According to MN15-L, P substituting for O (next to 1 Mg and 2 Mo) in wolframite-type MgMoO4 [P2/c] (12.5% P) has a net spin moment of the cell of 1 μB and a largest spin moment on one atom of 0.895 μB. At the LDA level, the (11-20) surface of MgYAu2Zn2 [P-3m1] (6.7 Å film) (remark: doubtful: it includes the strain energy of another functional's geometry) shows a surface energy of 1.7 J/m². At the r²SCAN+D3(BJ)-ATM level, an Au atom occupying a Tl lattice site in YPdTl [P31m, trigonal] (on 1 of 9 sublattice sites) shows a substitution energy of -0.3 eV. At the PBEsol+D3(BJ) level, BaSrGeAs₂ [P2₁, monoclinic] shows an energy of mixing from Ba2GeAs2 and Sr2GeAs2 in the P21/c structure of 8.979 meV/atom. According to HSE06@PBE, a GaAlN₂(0 1 0) slab [Cm, monoclinic] (6.3 Å thick) has an electron affinity of 3.2 eV. At the r²SCAN+D4 level, the (010) surface of Al3BNP3 [Cm] (3.5 Å film) shows an ionization energy of 6.0 eV. At the PBEsol level, Al substituting for Co (11-fold site) in CuCo2Ge2 [P2/c] (1 in 12) (remark: doubtful: it relaxed to a cell whose proportions differ from the given one's by over 8%) shows a density of states within about 0.4 eV of the Fermi level of 0.571 states/eV per atom, a net spin moment of the cell of 0.000 μB and a largest spin moment on one atom of 0.000 μB. According to LDA, a Rb₂NiCl₅(1 0 0) slab [I4mm, tetragonal] (17.6 Å thick) has a magnetic moment of 0.1 μB per atom. According to LDA, Ir substituting for Al in NiAs-type AlP [P63/mmc] (4.17% Ir) has a density of states within about 0.4 eV of the Fermi level of 0.177 states/eV per atom. According to HLE17, neutral antisite Te on the Nb sublattice (next to 3 Nb, 1 Se and 5 Te) in Nb₄GaTe₆Se₂ [Imm2, orthorhombic] (supercell of 26 atoms) has a density of states within about 0.4 eV of the Fermi level of 0.450 states/eV per atom. According to rVV10, a 2D sheet of CuAsO₂ [P-1, triclinic] (1-layer) has an electron affinity of 2.8 eV. At the PBEsol level, LaRu₂GeP [I4mm, tetragonal] shows an elastic constant C33 of 169.2 GPa, an elastic constant C44 of 86.66 GPa, a Poisson's ratio (Hill average) of 0.245, a longitudinal speed of sound in a polycrystal of 5.466 km/s, a transverse speed of sound in a polycrystal of 3.177 km/s and an elastic Debye temperature of 405.1 K. According to r²SCAN, a neutral Hf vacancy (next to 10 Cu, 2 Ga and 2 Hf) in Hf2Cu3Ga [Fmmm] (36-atom cell) has a density of states within about 0.4 eV of the Fermi level of 0.599 states/eV per atom. According to PBEsol, MgRhSb [F-43m, cubic] has a bulk modulus of 107 GPa. At the r²SCAN level, the (10-10) surface of Nb2V3Al [P63/mmc] (4.2 Å film) shows a mean distance to the nearest neighbour of 2.387 Å, a distance between the film's outermost nuclei of 2.727 Å and a shortest distance between two atoms of 2.213 Å. At the r²SCAN level, a neutral Mo vacancy defect in Ti₅Mo [P-1, triclinic] (supercell of 36 atoms) (remark: doubtful: the result may have an error that comes from the set-up or the analysis) shows a mean outward shift of the defect site's first shell of neighbours of -0.116 Å. At the r²SCAN level, a Mo(0 0 1) slab [Pm-3n, cubic] (3.1 Å thick) shows a density of states within about 0.2 eV of the Fermi level of 0.920 states/eV per atom. According to HSE06, Sr₃PtAlIn₂Sn₂ [Amm2, orthorhombic] (remark: doubtful: it includes the strain energy of another functional's geometry) has a formation energy of -0.6 eV per atom. According to HISS, a tetragonal YSi₂(1 1 0) slab (5.5 Å thick) (remark: doubtful: it includes the strain energy of another functional's geometry) has a surface energy of 0.8 J/m². According to r²SCAN+rVV10, a Pb atom occupying a Mn lattice site in MnCo₂Al [Fm-3m, cubic] (Pb doping level: 25%) has a density of states within about 0.4 eV of the Fermi level of 0.671 states/eV per atom, a spin polarisation near the Fermi level of 9.94 %, a net spin moment of the cell of 14.86 μB and a largest spin moment on one atom of 3.190 μB. According to HSE06, RhZnSn [F-43m, cubic] has a density of states within about 0.2 eV of the Fermi level of 0.411 states/eV per atom and a mean Fermi velocity of 10.39 10⁵ m/s. According to r²SCAN, IrPt₇ [Fm-3m, cubic] has a lattice constant a of 7.855 Å. At the PBEsol level, a Ba₂MnO₄(1 0 0) slab [I4/mmm, tetragonal] (9.8 Å thick) (remark: not the ground state) shows a work function of 3.3 eV. According to r²SCAN, a Se atom occupying a F lattice site in RbH₂OF [Pnma, orthorhombic] (on 1 of 8 sublattice sites) has a net spin moment of the cell of 1 μB and a largest spin moment on one atom of 0.479 μB. According to MS-B86bl, a (10-10)-oriented film of Fe₃Al (~9 Å slab cut parallel to the {10-10} planes of the hexagonal parent structure) has a magnetic moment of 1.7 μB per atom. According to AM05, Ta₇BiGa₄C₄ [P-3m1, trigonal] (two solute atoms far from each other) has a density of states within about 0.4 eV of the Fermi level of 0.403 states/eV per atom. According to TASK, Ti₄GaC₂S [P-6m2, hexagonal] has a density of states within about 0.4 eV of the Fermi level of 0.310 states/eV per atom. According to r²SCAN, a (110)-oriented film of FeSi (about 14 Å thick, with manganese in place of the outermost iron) (remark: doubtful) has a work function of 4.5 eV. According to r²SCAN, Au₂AgSn₄ [R-3m, rhombohedral] has a formation energy of 0.0 eV per atom. At the HSE06 level, an YTaN₂O(1 0 0) slab [Pnma, orthorhombic] (11.4 Å thick) shows an electron affinity of 2.9 eV. At the PBEsol+DMFT level, a neutral Hf vacancy defect in HfMnIr₂Co₂Al₂ [P-4m2, tetragonal] (supercell of 32 atoms) shows a largest lasting moment of a d shell in the paramagnet of 3.558 μB and a largest instantaneous moment of a d shell of 3.724 μB. At the HSE12 level, Ru₄CoAl₅ [P4/mmm, tetragonal] shows a density of states within about 0.2 eV of the Fermi level of 0.414 states/eV per atom.